{"compound": "B2AsSb", "space_group": "P-4m2", "method": "GW (G0W0@HSE06)", "calculated minimum direct band gap [eV]": 1.593}